Calculated properties

As2GaIn3Sb2 in Pmm2, Te atom occupying a Sb lattice site (Te_Sb), substituted fraction x = 1/8 | optB88-vdW (remark: doubtful: it includes the strain energy of another functional's geometry) | substitutional energy: -0.40 eV
Ce4F4SeTe3 in I4mm | DFT (PBEsol) | D(E) averaged from about 0.4 eV below to about 0.4 eV above E_F: 2.355 states/eV per atom | spin polarisation in the vicinity of the Fermi level: 88.11 % | maximum spin magnetic moment on a single atom: 0.950 Bohr magnetons | alloy formation enthalpy from the P4/nmm parent compounds CeTeF and CeSeF: 18.23 meV per atom
BiSeI in P21/m | HSE06+D3(BJ) | calculated largest E_g near the Fermi energy: 1.901 eV | calculated gap between the highest occupied and lowest unoccupied levels: 1.901 eV [lab value: BiSeI (Pnma): optical gap 1.32 eV (light polarised E perpendicular to c)]
La3Pt2Cu4, (001) film, about 8 Å thick ({10-11} on the underlying hexagonal axes) | DFT (PBEsol) | lattice constant a: 4.267 Å | b-axis lattice constant: 10.79 Å | average nearest-neighbour interatomic distance: 2.669 Å | thickness d from the bottommost to the topmost atom: 5.867 Å
InSSbTe2 in Cm | r2SCAN+D3(BJ)-ATM | volume: 29.7 Å³/atom
BaSrAu4 in Immm, (100) surface, 9.5 Å film | hybrid DFT (HSE06) (remark: doubtful) | D(E) averaged from about 0.2 eV below to about 0.2 eV above E_F: 0.274 states/eV per atom
Cu2Pt3Ti in P2/m | rev-vdW-DF2 | D(E) averaged from about 0.4 eV below to about 0.4 eV above E_F: 0.420 states/eV per atom
Al6AsNSb4 in C2, neutral N self-interstitial (N_i), 36-atom supercell, referenced to the pure elements | PBEsol+D3(BJ) (remark: doubtful: it includes the strain energy of another functional's geometry) | E_form: -1.22 eV
MoSSe7W3 in Pm, neutral Se vacancy defect (v_Se) (site 3 of 7), 24-site supercell | r2SCAN+SOC | calculated largest E_g near the Fermi energy: 0.531 eV | calculated gap between the highest occupied and lowest unoccupied levels: 0.531 eV
Cd4SSeTe2 in Amm2 | SevenNet-l3i5 (machine-learned potential) | K_0: 40 GPa
Ge3Se4 in C2/m, (110)-oriented surface, slab thickness = 3.6 Å | DFT (LDA) (remark: doubtful) | D(E) averaged from about 0.2 eV below to about 0.2 eV above E_F: 0.453 states/eV per atom
GeNb5 in Cmmm | DFT (r2SCAN) | D(E) averaged from about 0.4 eV below to about 0.4 eV above E_F: 0.811 states/eV per atom